crystal; space group; system; method; remark; result
Se11S; P2; temperature: 600, bands: hse06, carriers: holes, doping: 19; strained cells' levels (r2SCAN, without spin-orbit coupling); -; hole deformation potential 2.2 eV
ScIn2S4; Cmmm; -; isotropic Eliashberg theory in r2SCAN; -; isotropic Migdal–Eliashberg critical temperature 0.1 K
Sb6Te13; P-3m1; -; r2SCAN+rVV10; -; heat of formation -0.07 eV/atom
Zr2B2C; R-3m; -; r²SCAN; -; r2SCAN square-wire resistivity ρ (w = 8 nm, T = 300 K) 34.2 μΩ·cm
GaSiAs; P2_12_12_1; -; r2SCANh; -; "electronic contribution to the dielectric constant 17.33; min ω_opt(Γ) 64 cm-1; highest phonon frequency at Γ with the non-analytical term correction 403 cm-1"
NaAg2TaSeS3; Pmn2_1; -; HSE; -; theoretical bandgap energy 2.39 eV
Hg2Mo2O7; P-1; -; HSE; -; theoretical bandgap energy 3.03 eV
Cd2SeS; Pmc21; -; r²SCAN; -; heat of formation -0.78 eV/atom
Mg6GeSb; P4/nmm; (115) surface; r²SCAN; -; surface energy per unit area 0.67 J m-2
Ga4Hf3Ge2O16; C2/m; -; r²SCAN; -; "ρ 7.11 g/cm³; energy relative to competing phases 60 meV per atom; E_coh per atom 5.93 eV/atom"
CuIn2AsTe2; I-4m2; -; r2SCAN+rVV10; -; heat of formation -0.34 eV/atom
LaBe2N2; I4/mcm; -; r2SCAN+rVV10; -; "modulus of rigidity 73 GPa; E 186 GPa"
Li4Ag2Te3; P-3m1; -; r2SCAN+D4; -; bulk modulus 36 GPa
CsRbCdSnTe4; Fdd2; temperature: 300; Boltzmann equation in the hybrid HSE06; -; average phonon linewidth-to-frequency ratio at 300 K from the Boltzmann transport equation with HSE06 17.85 %
Pb4Ta6O19; I23; -; r²SCAN; -; atomic volume 14.8 Å3/atom
LaGaN2; I-42d; -; r2SCAN with the gap of HSE06, with independent particles; -; "film extinction coefficient at 193 nm 1.93; film n at 193 nm 2.39"
Mg4CdS5; I4/m; -; r2SCAN, quasi-harmonic to first order; -; "average linear CTE at 300 K (r2SCAN) 15.9 ppm/°C; mean linear CTE (300–1000 K, r2SCAN) 16.9 ppm/°C; Grüneisen γ (300 K, r²SCAN) 1.80; r2SCAN thermal pressure coefficient at 300 K 3.72 MPa/K"
NaScTi15O32; Pmm2; -; B3LYP; -; atomic volume 14.9 Å3/atom
ZrRu2; P63/mmc; -; r2SCAN, from the Fermi surface; -; average plasma frequency 2.89 eV
RbLiHgTe2; Pnma; -; HSE06+D3; -; net spin moment 0.00 μB per atom
Lu2CrTh3O12; P-42m; -; HSE; -; theoretical smallest direct gap 3.56 eV
Ta2O3F3; R-3m; -; r²SCAN; -; bulk modulus 165 GPa
ordered Sc0.5Ga0.5N; Pmc2_1; -; r²SCAN; -; "ρ 4.63 g/cm³; energy relative to competing phases 200 meV per atom; E_coh per atom 5.33 eV/atom"
MoSiSe4; P-3m1; -; vdW-DF-cx; -; heat of formation -0.50 eV/atom
VO; Pmmn; gap: own, wavelength: 589, thickness: 500; r2SCAN+U with independent particles and r2SCAN+U's gap, where absorption reaches 1 per μm; by direct transitions alone, 0.58 eV above the indirect gap; photon energy at α = 1 × 10⁴ cm⁻¹ 2.86 eV
Cs2LuGaO4; P1; -; r2SCANh; -; theoretical bandgap energy 3.95 eV
orthorhombic LaYO3; Pnma; -; HSE; -; "theoretical smallest direct gap 6.36 eV; ρ 6.04 g/cm³; energy relative to competing phases 31 meV per atom"
CoCuSi4; R-3m; spin-orbit: if heavy; anisotropic Eliashberg theory in r2SCAN; -; r2SCAN superconducting critical temperature from the anisotropic Eliashberg equations with any spin–orbit coupling (SOC) correction applied 0.7 K
PbAl2O4; Ama2; temperature: 300; Boltzmann equation in r2SCAN; -; "average κL at 300 K (BTE, r2SCAN) 2.25 W/(m K); lattice thermal conductivity along the least conductive direction at 300 K (BTE, r2SCAN) 1.91 W/(m K); max/min LTC anisotropy at 300 K (DFT-r2SCAN + BTE) 1.50; r2SCAN average phonon linewidth-to-frequency ratio at 300 K 2.8 %; ratio of coherence conductivity κc to total lattice thermal conductivity κL at 300 K (BTE with the r2SCAN functional) 16.36 %"
pyrite-type MgTe2(100) surface; Pa-3; -; r2SCAN+rVV10; -; surface energy per unit area 0.41 J m-2
HfSnO4; P2_1/c; -; a fit to the RPA's screening (on r2SCAN's bands); -; screening parameter μ 1.44 Å⁻¹
PrTbTe2; R-3m; -; r2SCAN+rVV10; -; "ρ 7.52 g/cm³; energy relative to competing phases 20 meV per atom; density of states at the Fermi level 0.53 per eV per atom"